P21/c HfO2, clamped to the polar phase's (111) plane at -2% biaxial strain, in its own lowest orientation; r2SCAN+rVV10 (remark: the monoclinic phase is strongly distorted); mass density: 10.237 g/cm^3; ω_eff of the polar phonons: 317 cm⁻¹
B1 MgO, (111) film at -1% biaxial strain, space group R-3m; DFT (LDA) (remark: not checked against measurements); calculated band-gap energy: 5.17 eV
polar Pca2₁ phase of HfO2 with 6.25 cat.% Yb and compensating vacancies on 1.56% of O sites, stress-free, one quasi-random Hf30Yb2O63 cell; r2SCAN+rVV10 (remark: not checked against measurements; 4f levels left out); calculated band-gap energy (counting any defect levels): 3.82 eV
surface reaction SiH2* → SiH* + H* on the Ni-terminated δ-Ni2Si(100) surface (axes b < a < c); optB88-vdW//rev-vdW-DF2 (remark: not checked against measurements); energy of reaction with all species adsorbed separately: 0.06 eV
H2O2 adsorbed on Si(100)-(2×1), with one H on each dimer atom, coverage 0.85 per nm², reacted: split into O (on Si) and OH2 (unbound), 1 O-O and 1 O-H bonds opened and 1 O-H bond formed; r2SCAN+rVV10 (remark: not checked against measurements; other products may be lower); adsorption energy of the reacted state relative to the gas-phase molecule (negative if exothermic): -5.41 eV
trigonal YGaI in P-3m1, trigonal, r2SCAN structure; r2SCAN + spin-orbit coupling + Boltzmann transport with a constant mean free path (remark: not checked against measurements; without dispersion, so weakly bound layers or chains may lie too far apart); Δρ_⊥/ρ_0 (orbital, averaged over three axes, Bλ = 100 T·nm): 1.3 %; Δρ_⊥/ρ_0 (orbital, averaged over three axes, Bλ = 1000 T·nm): 60 %; orbital LMR at B × MFP = 100 T nm (mean of three axes): 0.12 %; orbital LMR at B × MFP = 1000 T nm (mean of three axes): 2.3 %
gas-phase ion-pair formation e⁻ + Mo(NtBu)(NH2) → Mo(NH2)⁻ + NtBu⁺ (rearranged) + e⁻; PBE0-D3(BJ)//ωB97X-D3(BJ) (remark: not checked against measurements); reaction threshold energy from thermochemistry at 0 K: 10.04 eV
isolated system of one neutral neon atom and one neutral mercury atom, lowest electronic state found, classical scattering by the repulsive part of the potential, by centre-of-mass energy; scalar-relativistic ωB97M-V (remark: not checked against measurements); momentum transfer cross-section σ_mt at a collision energy of 100 eV: 3.72 Å²; momentum transfer cross-section σ_mt at a collision energy of 300 eV: 2.21 Å²; momentum transfer cross-section σ_mt at a collision energy of 1000 eV: 1.13 Å²; momentum transfer cross-section σ_mt at a collision energy of 3000 eV: 0.558 Å²
clean Si(001)-(2×1) with a top layer of Ge, reaction Si2H6(g) → SiH3* + SiH3* (dissociative adsorption; the two halves go to neighbouring atoms of two dimers in one row) at whichever two nearby dimer atoms give the lowest path (bare Ge and bare Ge), 2.36 nm² cell; transition-state theory on r2SCAN+rVV10 (remark: this method missed its lab check on barriers; a lower path may exist); log10 of the reaction rate per free site in s⁻¹ from the gas at 1 Torr and 400 °C: -1.3; log10 of the reaction rate per free site in s⁻¹ from the gas at 1 Torr and 600 °C: -0.6; log10 of the reaction rate per free site in s⁻¹ from the gas at 1 Torr and 800 °C: -0.2; log10 of the reaction rate per free site in s⁻¹ from the gas at 1 Torr and 1000 °C: 0.2; log10(k/s⁻¹) from the adsorbed state at 400 °C: 5.4; log10(k/s⁻¹) from the adsorbed state at 600 °C: 6.8
ScAl7N8 in Cm, Zr on Sc's site, an ordered alloy; DFT-HSE06 (remark: this method missed its lab check on levels); luminescence band width at 300 K for capture of a hole by the defect with charge 0: 0.62 eV
gas-phase DEA pathway of GeH(SiH3) with GeH⁻ as the ionic fragment and SiH3 as the neutral fragment; ωB97M-V//ωB97X-D3(BJ) (remark: not checked against measurements); reaction threshold energy from thermochemistry at 0 K: 1.37 eV
ZnInGaO4 in R3m, Ge on Zn's site, ordered model, charge +2, no free-carrier scattering, 1e20 defects/cm³, 300 K, relaxation-time approximation; r2SCAN + T-matrix and Boltzmann transport (remark: this method missed its lab check on dopants that give free carriers; the defect's scattering is probably a little low; the real, disordered material conducts heat much less well); phonon frequency f_50 at 50% of the accumulated κ_ph: 1.5 THz; cutoff phonon mean free path for 50% accumulation of κ_lat: 230 nm